DFT results

[r²SCAN+rVV10] SiS2 (P21/c), (001) surface, ending in 2 S over S, from the bulk band edges: ionization potential = 6.68 eV
[HSE06] Ca2Fe3O8 (P-1), (-111) surface, ending in O over O and O, from the bulk band edges: ionization potential = 7.31 eV